Computed values

DFT-HSE06 gives a complex of a N substitutional on O and a W substitutional on In (N_O–W_In) in monoclinic indium gallium zinc oxide (InGaZnO4) (P2/m) (Ga and Zn ordered in rows, charge +1, spin 1/2, on the In site with 6 O at a mean 2.19 Å and the O site with 1 Ga and 3 In at a mean 2.15 Å, about Cs symmetry, nucleus: O with 1 Ga at 1.96 Å and 3 In at 2.18 to 2.22 Å, 4.09 Å from the atom with the most spin, mean of 2 alike) (remark: sensitive to the k-mesh) an isotropic hyperfine parameter a for ¹⁷O of -7.29 MHz, an anisotropic ¹⁷O hyperfine coupling constant b (A∥ = a + 2b) of -1.19 MHz, a CQ(¹⁷O) of -1.54 MHz, a η_EFG of 0.28, a Voronoi spin population of the atom of 0.007 electrons and a s-orbital spin population in the atom's PAW sphere of 0.001 electrons.
DD-PBE0 on HSE06 geometries gives a complex of an Y substitutional on Zr and an O vacancy (Y_Zr–V_O) in monoclinic zirconium oxide (P21/c) (charge 0, spin 1/2, on the O site with 3 Zr at a mean 2.09 Å, about C1 symmetry, nucleus: O with 3 Zr at 2.11 to 2.30 Å and 1 Y at 2.29 Å, 4.52 Å from the atom with the most spin) an isotropic hyperfine parameter a for ¹⁷O of -5.05 MHz, an anisotropic ¹⁷O hyperfine coupling constant b (A∥ = a + 2b) of -3.18 MHz, a CQ(¹⁷O) of 1.50 MHz and a Voronoi spin population of the atom of 0.045 electrons.
r²SCAN on HSE06 geometries predicts that Zr on Hf's site next to Zr on Hf's site in HfO2 (Pca21) (charge -1, spin 1/2, about C1 symmetry, nucleus: O with 2 Hf at 2.11 to 2.12 Å and 2 Zr at 2.20 to 2.26 Å, 2.2 Å from the atom with the most spin) (remark: the electron may be partly the host's own; in a test radical the isotropic part was over 25% off the all-electron value) has an isotropic hyperfine parameter a for ¹⁷O of -10.7 MHz and an anisotropic ¹⁷O hyperfine coupling constant b (A∥ = a + 2b) of -6.17 MHz.
DD-PBE0 on HSE06 geometries gives Ir on Al's site in alpha-Al2O3 (R-3c) (charge -2, spin 1, about C3 symmetry, nucleus: O with 3 Al at 1.77 to 1.89 Å and 1 Ir at 2.13 Å, 2.13 Å from the atom with the most spin, mean of 3 alike) (remark: this charge is never the stable one) an isotropic hyperfine parameter a for ¹⁷O of -23.7 MHz, an anisotropic ¹⁷O hyperfine coupling constant b (A∥ = a + 2b) of -4.82 MHz, a CQ(¹⁷O) of 2.02 MHz and a Voronoi spin population of the atom of 0.060 electrons.